gaseous GeH2MeCl, name: chloro(methyl)germane | PBE0-D3(BJ)//ωB97X-D3(BJ) (remark: not checked against measurements; the ion is at best metastable; a dipole-bound anion wouldn't show in this basis) | EA_ad: 0.00 eV
gaseous P(NCO)2, name: bis(isocyanato)phosphorus | ωB97M-V//ωB97X-D3(BJ) (remark: not checked against measurements) | EA_ad: 1.71 eV
gaseous ScCl(OMe), name: chloro(methoxo)scandium | ωB97M-V//ωB97X-D3(BJ) (remark: not checked against measurements) | EA_ad: 1.01 eV
gaseous HfCp(OH)3, name: (cyclopentadienyl)trihydroxohafnium | B2GP-PLYP-D3(BJ)//ωB97X-D3(BJ) (remark: not checked against measurements; the ion is at best metastable) | EA_ad: -0.80 eV | anion vertical detachment energy: 1.04 eV
gaseous Pd, name: palladium atom | ωB97M-V//ωB97X-D3(BJ) (remark: not checked against measurements) | EA_ad: 0.20 eV
gaseous CH3OCH2CH(O)CH3 | ωB97M-V//ωB97X-D3(BJ) (remark: not checked against measurements) | EA_ad: 1.92 eV
gaseous SiH3(iPr-amd), name: (N,N'-diisopropylacetamidinato)silane | B2GP-PLYP-D3(BJ)//ωB97X-D3(BJ) (remark: not checked against measurements; the ion is at best metastable; a dipole-bound anion wouldn't show in this basis) | EA_ad: -0.82 eV
gaseous Si(CH2SiMe3)Cl3, name: trichloro(trimethylsilylmethyl)silane | r2SCAN-D4//ωB97X-D3(BJ) (remark: this method's mean absolute error is over its lab check's limit) | EA_ad: 0.50 eV
gaseous BF2I, name: difluoroiodoborane | B2GP-PLYP-D3(BJ)//ωB97X-D3(BJ) (remark: not checked against measurements) | EA_ad: 0.29 eV | anion vertical detachment energy: 1.92 eV
gaseous SiH(OMe2), name: (dimethyl ether)hydridosilicon | ωB97M-V//ωB97X-D3(BJ) (remark: not checked against measurements) | AEA (anion consists of loosely bound fragments): 0.58 eV
gaseous Ru(MeCp)H, name: hydrido(methylcyclopentadienyl)ruthenium | PBE0-D3(BJ)//ωB97X-D3(BJ) (remark: not checked against measurements; a ground state's spin is unsure) | EA_ad: 0.51 eV | anion vertical detachment energy: 0.74 eV
gaseous GaH, name: gallium monohydride | PBE0-D3(BJ)//ωB97X-D3(BJ) (remark: not checked against measurements; more diffuse functions might bind the anion more) | EA_ad: 0.20 eV | anion vertical detachment energy: 0.20 eV
gaseous Ir(PMe3), name: (trimethylphosphine)iridium | B2GP-PLYP-D3(BJ)//ωB97X-D3(BJ) (remark: not checked against measurements; a ground state's spin is unsure; more diffuse functions might bind the anion more; the ion is at best metastable) | EA_ad: 0.37 eV | anion vertical detachment energy: 0.42 eV
gaseous AlMe2(OAc), name: (acetato)dimethylaluminium | PBE0-D3(BJ)//ωB97X-D3(BJ) (remark: not checked against measurements; the ion is at best metastable) | EA_ad: -0.23 eV | anion vertical detachment energy: 1.28 eV
gaseous BMe2(NH3), name: amminedimethylboron | r2SCAN-D4//ωB97X-D3(BJ) (remark: not checked against measurements; the ion is at best metastable; a dipole-bound anion wouldn't show in this basis) | AEA (anion consists of loosely bound fragments): -0.70 eV
gaseous Hf(NMe2)4, name: tetrakis(dimethylamido)hafnium (TDMAH) | ωB97M-V//ωB97X-D3(BJ) (remark: not checked against measurements; the ion is at best metastable) | EA_ad: -0.72 eV | anion vertical detachment energy: 0.38 eV
gaseous ScCl(SMe), name: chloro(methanethiolato)scandium | ωB97M-V//ωB97X-D3(BJ) (remark: not checked against measurements) | EA_ad: 1.24 eV
gaseous GaMe2(OtBu), name: (tert-butoxo)dimethylgallium | r2SCAN-D4//ωB97X-D3(BJ) (remark: not checked against measurements; the ion is at best metastable) | EA_ad: 0.16 eV | anion vertical detachment energy: 1.07 eV
gaseous Ta(OEt)3, name: triethoxotantalum | ωB97M-V//ωB97X-D3(BJ) (remark: not checked against measurements; the ion is at best metastable) | EA_ad: -0.42 eV
gaseous SeMe(iPr), name: isopropyl(methyl)selenium | CCSD(T)//ωB97X-D3(BJ) (remark: not checked against measurements; the ion is at best metastable) | AEA (anion consists of loosely bound fragments): -0.58 eV | vertical detachment energy of the anion (weakly bound fragments): 1.95 eV
gaseous Ir(C2H4), name: (ethylene)iridium | CCSD(T)//ωB97X-D3(BJ) (remark: not checked against measurements; a ground state's spin is unsure) | EA_ad: 0.88 eV | anion vertical detachment energy: 0.87 eV
gaseous AlCl3(thf), name: trichloro(tetrahydrofuran)aluminium | B2GP-PLYP-D3(BJ)//ωB97X-D3(BJ) (remark: not checked against measurements; the ion is at best metastable; a dipole-bound anion wouldn't show in this basis) | AEA (anion consists of loosely bound fragments): -0.01 eV
gaseous SiH(NHtBu), name: (tert-butylamido)hydridosilicon | CCSD(T)//ωB97X-D3(BJ) (remark: not checked against measurements; more diffuse functions might bind the anion more; the ion is at best metastable) | EA_ad: -0.01 eV | anion vertical detachment energy: 0.16 eV
gaseous N(OH), name: hydroxonitrogen | CCSD(T)//ωB97X-D3(BJ) (remark: not checked against measurements; more diffuse functions might bind the anion more; the ion is at best metastable) | EA_ad: -0.15 eV | anion vertical detachment energy: 0.00 eV